Crystal, Space group, Functional, Volume per atom [A^3/atom]
Au2MgSn, Pm, DFT (r2SCAN), 20.2